orthorhombic Sb$_{2}$Se$_{3}$ in Pnma, No. 62; mBEEF; optical transition energy (median): 2.873 eV
tetragonal In7 N2 P5 in I-4m2, No. 119; DFT (r2SCAN) (remark: doubtful); optical transition energy (median): 4.366 eV